Computed values

PBEsol, from the Fermi surface predicts that Zr5Si3S [P63/mcm, No. 193] has a mean plasma frequency of 2.71 eV.
r2SCAN+rVV10 gives RbLuSn2O6 [C2/m, No. 12] a cell volume per atom of 15.6 Å³/atom.
isotropic Eliashberg theory in PBEsol predicts that IrCuBe2 [Fm-3m, No. 225] has a Tc (isotropic Migdal–Eliashberg) of 0.0 K.
r2SCAN+rVV10 gives AgFeSe2 [Pmc21, No. 26] a ΔEf of -0.27 eV atom⁻¹.